Computed values

Compound; Space group; System; Functional; Remark; Result
Li2BaTa2O7; I4/mmm; -1.5% uniaxial strain along [110]; DFT-PBEsol; -; "elastic strain energy 2.181 meV per atom; σ_uniaxial (tensile > 0) -3.764 GPa"
CoPt₂NiSi₄; Pm; +1.5% (001) biaxial strain; MACE-MPA-0 (machine-learned potential); -; "elastic strain energy 4.719 meV per atom; mean in-plane stress (negative in compression) 3.635 GPa"
Ta₃Nb₃V₂N₈; P3m1; -3% strain along the [112̄0] axis, no transverse cell relaxation; MACE-MPA-0 (machine-learned potential); -; "elastic strain energy 17.18 meV per atom; σ_uniaxial (tensile > 0) -18.27 GPa"
CoFePt₂Ni₄; Pmmm; +1.6% (001) biaxial strain, out-of-plane dimension fixed; EAM (force field); -; "elastic strain energy 7.280 meV per atom; mean in-plane stress (negative in compression) 6.016 GPa"
Sn₂SSe₃; P3m1; -1.5% (0001) biaxial strain; PBE+D3(BJ); -; "elastic strain energy 4.522 meV per atom; mean in-plane stress (negative in compression) -1.963 GPa"
AlCl₃; -; two-dimensional crystal, +1% in-plane biaxial strain; DFT-PBE; -; "elastic strain energy 1.262 meV per atom; avg. in-plane σ2D (tension > 0) 0.510 N/m"
Sc₄AlN₅; R3̄m; +3% (0001) biaxial strain, out-of-plane dimension fixed; DFT-PBE; -; "elastic strain energy 29.55 meV per atom; mean in-plane stress (negative in compression) 13.84 GPa"
PbSe; -; two-dimensional crystal, +4.8% in-plane biaxial strain; DFT-PBEsol; -; "elastic strain energy 47.22 meV per atom; avg. in-plane σ2D (tension > 0) 2.944 N/m"
ScIn2GaO6; R3; -1.2% biaxial strain in the (0001) plane; MACE-MPA-0 (machine-learned potential); -; "elastic strain energy 3.465 meV per atom; mean in-plane stress (negative in compression) -3.881 GPa"
Sn9Si7; Cmm2; +0.8% biaxial strain in the (001) plane; MACE-MPA-0 (machine-learned potential); -; "elastic strain energy 0.742 meV per atom; mean in-plane stress (negative in compression) 0.524 GPa"
In₂Ga₃AlAs₆; P3m1; -0.5% (0001) biaxial strain; DFT-PBEsol; -; "elastic strain energy 0.584 meV per atom; mean in-plane stress (negative in compression) -0.694 GPa"
ZrTiNbN3; Imm2; +1.6% biaxial strain in the (001) plane; MACE-MPA-0 (machine-learned potential); -; "elastic strain energy 6.599 meV per atom; mean in-plane stress (negative in compression) 5.928 GPa"
Cu2ZnSnSe4; I-42m; +1.6% biaxial strain in the (001) plane, other dimensions held; DFT (LDA); -; "elastic strain energy 5.100 meV per atom; mean in-plane stress (negative in compression) 2.312 GPa"
AgBiS2; R-3m; +3.6% uniaxial strain along [11-20]; CHGNet 0.3.0+D3(BJ) (machine-learned potential); -; "elastic strain energy 1.444 meV per atom; σ_uniaxial (tensile > 0) 0.562 GPa"
monoclinic Nb₆C₅; C2/m; [100] axis strained uniaxially by +2.4%; PET-OMat-S (machine-learned potential); -; "elastic strain energy 7.210 meV per atom; σ_uniaxial (tensile > 0) 7.768 GPa"
Ta2O5; Cmmm; +4.5% uniaxial strain along [001]; DFT (LDA); -; "elastic strain energy 57.77 meV per atom; σ_uniaxial (tensile > 0) 29.09 GPa"
RuOS; Pmn21; +1.6% biaxial strain in the (001) plane, other dimensions held; DFT-PBEsol; -; "elastic strain energy 9.151 meV per atom; mean in-plane stress (negative in compression) 7.745 GPa"
MgCdZn₂O₄; Cm; [010] axis strained uniaxially by +1.5%; PW91; -; "elastic strain energy 0.814 meV per atom; σ_uniaxial (tensile > 0) 1.223 GPa"
InGaO3; R-3; -2.4% uniaxial strain along [1-100], other dimensions held; DFT-PBE; -; elastic strain energy 7.504 meV per atom
SnSi₃C₄; P4̄3m; [111] axis strained uniaxially by -3.6%; DFT (LDA); -; "elastic strain energy 21.23 meV per atom; σ_uniaxial (tensile > 0) -16.78 GPa"
Bi2FeAlO6; R3; +2.4% uniaxial strain along [1-100]; SevenNet-0 (machine-learned potential); not the ground state; "elastic strain energy 2.583 meV per atom; σ_uniaxial (tensile > 0) 2.903 GPa"
GaSc₃O₆; R3; +2% (0001) biaxial strain; PET-OMAD-S (machine-learned potential); -; "elastic strain energy 10.06 meV per atom; mean in-plane stress (negative in compression) 7.144 GPa"
CdMgGa4O8; F-43m; +2% biaxial strain in the (001) plane; GFN1-xTB (tight binding); -; "elastic strain energy 2.182 meV per atom; mean in-plane stress (negative in compression) 1.469 GPa"
PdNi₃Sn₄; Pm; +3% (100) biaxial strain; DFT (LDA); doubtful; elastic strain energy 7.719 meV per atom